Pb4BaS5 [I4/m] was studied in r²SCAN+rVV10, where its heat of formation equals -1.02 eV/atom. Within PBEsol, AlCo2Si3 [P-4m2] is found to have an electron-phonon-coupling-weighted log-average phonon energy of 21.4 meV, an intrinsic London penetration depth of 43 nm, a ξ_0 (clean limit) of 194 nm, a spread of SC gap Δ(k) over the FS of 57 % and a λ⟨ω²⟩ of 421 meV². Within Boltzmann equation in PET-OMat, on a structure that the potential relaxed and DFT didn't, Er3Sr3TlTe8 [R-3m] (temperature: 300) is found to have a relative coherence contribution to the lattice thermal conductivity at 300 K (BTE, machine-learned potential) of 14 %, a four-phonon scattering fraction for heat-carrying phonons at 300 K (BTE, MLIP) of 14 % and a MLIP-BTE mean free path Λ_50 at 50% thermal conductivity accumulation at 300 K of 9.1 nm. Sc2O3 [R-3c] was studied in r2SCAN, where its calculated smallest valence-to-conduction band separation at the same k-point equals 4.86 eV. In experiments on Sc2O3 (Ia-3), the band gap is 6.0 eV (approximate). Zr4P3Te2 [P-3m1] was studied in r²SCAN+rVV10, where its magnetization M equals 0.00 Bohr magnetons per atom. defect chalcopyrite Al2HgTe4 was studied in HSE06, where its calculated E_g equals 1.93 eV. HgBaO2 [R-3m] was studied in r2SCAN, where its static k value equals 7.9. Within r2SCAN, RuCoSrAs2 [I-4m2] is found to have a magnetization M of 0.00 Bohr magnetons per atom.